{"formula": "FePt", "sg": "R-3m", "xc": "PBEsol+DMFT", "max. long-lived d moment (PM state) [Bohr magnetons]": 2.547, "largest instantaneous d-electron local moment [Bohr magnetons]": 2.781}
{"formula": "GeSi4C", "sg": "Imm2", "xc": "PET-OMat-S (machine-learned potential)", "modulus of rigidity (Hill average) [GPa]": 70.79, "Hill Young's modulus EH [GPa]": 172.7, "ν_VRH": 0.220, "empirically estimated Vickers hardness [GPa]": 10.69, "polycrystalline longitudinal sound velocity [km/s]": 7.876, "shear sound speed (polycrystalline) [km/s]": 4.719}